Computed values

HSE06 run on disodium hexasulfide in Imm2 finished: volume = 23.6 Å³ per atom
r²SCAN+D4 run on In3Al3Sb2As4 in P3m1, under 1 GPa finished: volume = 27.1 Å³ per atom